bare TiN(100) substrate compared with an amorphous Si3N4 substrate exposing 4.3 NH2 and 4.3 NH sites per nm², initial uptake of (2,4-dimethylpentadienyl)(ethylcyclopentadienyl)ruthenium after the inhibitor pyridine (100 Pa; a layer with a one-molecule gap in each cell wherever it stays), precursor partial pressure 10 Pa
functional: transition-state theory on optB88-vdW//r2SCAN+rVV10 (no better than guessing on published processes)
remark: r2SCAN+rVV10 missed its lab check on sticking probabilities; first steps on ideal surfaces, not a film's selectivity; one patch of a glass that a learned potential made; the slab has a lower form; this approach missed its lab check on selectivity; uptake on Si3N4 may be too low; uptake on TiN(100) may be too low
log10 of the uptake rate on TiN(100) over that on Si3N4 at 250 °C: -45.0
log10 of the uptake rate on TiN(100) over that on Si3N4 at 350 °C: -38.8